First-principles data

Sc(HPO4)(H2PO4)·H2O (P21/c); r2SCAN shifted to the HSE06 gap; absorption threshold for vertical transitions at α = 1 μm⁻¹ 7.10 eV; calculated excess of the optical onset over the energy gap 0.11 eV; absorption threshold for vertical transitions at α = 10 μm⁻¹ 7.27 eV; direct absorption coefficient at 589 nm 0.00 per μm; maximum theoretical PV efficiency for a 0.5-micrometer-thick absorber (direct absorption only) 0.0 %
NaAg2OsBr8 (P2/m); r2SCAN+rVV10; E_f -0.53 eV/atom